## initially adsorbate-free Cu(111) slab with O added at an areal density of 9.1 nm⁻², recoil ejection of O from the surface, O recoil perpendicular to and away from the surface, site 1.45 Å below the outermost atom, 4 O–Cu surface bonds, cell area 0.66 nm², 0 K
r2SCAN molecular dynamics results
remark: not checked against measurements
estimated residual outward kinetic energy of O after escape, for a recoil energy of 7.426 eV: 0.48 eV
estimated residual outward kinetic energy of O after escape, for a recoil energy of 8.657 eV: 2.09 eV

## surface-chlorinated monoclinic HfO$_2$(-111), Cl coverage 2.3 terminal + 6.9 bridging per nm², recoil ejection of O from the surface, kick 50° from the outward normal at a random open azimuth to the O atom with 3 O-Hf bonds to the surface, 2.20 Å below the highest atom, 1.31 nm² cell at 0 K
r2SCAN molecular dynamics results
remark: not checked against measurements
estimated residual outward kinetic energy of O after escape, for a recoil energy of 15.93 eV: 2.27 eV
estimated residual outward kinetic energy of O after escape, for a recoil energy of 20.57 eV: 5.03 eV